First-principles data

## TiNbZn [Imm2]
PBEsol results
heat of formation: -0.07 eV atom⁻¹

## Cd6SSeTe4 [P3m1]
PBEsol results
shear modulus (VRH average): 13.95 GPa
Young's modulus (Voigt–Reuss–Hill average): 37.89 GPa
elastic stiffness constant C11: 63.79 GPa
elastic stiffness constant C12: 36.59 GPa
elastic stiffness constant C13: 31.68 GPa

## VSi [P213]
PET-OMAD-S (machine-learned potential) results
remark: without LO-TO splitting
ω_max(Γ): 457 cm^-1

## SrLuPt2Ga2 [P-3m1]
r2SCAN+SOC results
density of states N(E) averaged over approximately E_F ± 0.2 eV: 0.448 states/eV per atom